First-principles data

Crystal	Symmetry	System	Functional	Remark	Result
CsAuF₆	R3̄	holes	r²SCAN + spin-orbit coupling	The holes are so heavy that they may hop rather than move in bands, which the calculation assumes	Seebeck coefficient at 300 K and a carrier concentration of 1e+18 cm⁻³ 770 μV K⁻¹; Seebeck coefficient at 300 K and a carrier concentration of 1e+19 cm⁻³ 572 μV K⁻¹; Seebeck coefficient at 300 K and a carrier concentration of 1e+20 cm⁻³ 375 μV K⁻¹; Seebeck coefficient at 300 K and a carrier concentration of 1e+21 cm⁻³ 186 μV K⁻¹
Ba₃SrTa₂O₉	P6₃/mmc	holes	r²SCAN + spin-orbit coupling	-	Seebeck coefficient at 900 K and a carrier concentration of 1e+18 cm⁻³ 782 μV K⁻¹; Seebeck coefficient at 900 K and a carrier concentration of 1e+19 cm⁻³ 584 μV K⁻¹; Seebeck coefficient at 900 K and a carrier concentration of 1e+20 cm⁻³ 386 μV K⁻¹; Seebeck coefficient at 900 K and a carrier concentration of 1e+21 cm⁻³ 197 μV K⁻¹
cristobalite-like GeSe₂	I4̄2d	-	r²SCAN and r²SCAN+rVV10	-	static k value 10
HfTi₂Ni₄Sb₄	I4̄2m	-	r2SCAN meta-GGA	-	max. polar LO freq. 288 1/cm
TlBS₂	R3̄m	-	r2SCAN meta-GGA	-	vib. free energy (50 K) 53 meV per atom; vib. free energy (100 K) 48 meV per atom; vib. free energy (200 K) 29 meV per atom; vib. free energy (298 K) 1 meV per atom; vib. free energy (600 K) -121 meV per atom; vib. free energy (1000 K) -340 meV per atom
Sr2SnO4	P42/ncm	holes	r²SCAN + spin-orbit coupling	The holes are so heavy that they may hop rather than move in bands, which the calculation assumes	Seebeck coefficient at 300 K and a carrier concentration of 1e+18 cm⁻³ 726 μV K⁻¹; Seebeck coefficient at 300 K and a carrier concentration of 1e+19 cm⁻³ 528 μV K⁻¹; Seebeck coefficient at 300 K and a carrier concentration of 1e+20 cm⁻³ 335 μV K⁻¹; Seebeck coefficient at 300 K and a carrier concentration of 1e+21 cm⁻³ 162 μV K⁻¹
211 MAX phase Ta₂AlC	-	-	r2SCAN meta-GGA	-	shortest Ta–C bond length 2.18 Å; shortest Ta–Al bond length 2.85 Å
LaAu3Sc4O12	Im-3	-	r2SCAN meta-GGA	-	ion-clamped dielectric constant 5.68; vibrational part of the static dielectric constant 13.1; refractive index n 2.38; birefringence 0.000; below-gap reflectance 0.167; electronic polarizability 35.1 Å³ per formula unit